First-principles data

Crystal & Symmetry & System & Functional & Remark & Surface energy [J/m2] \\
\hline
Fe₃Co(100) slab & Pmma & 4.0 Å thick film & DFT (LDA) & doubtful: it includes the strain energy of another functional's geometry & 3.24 \\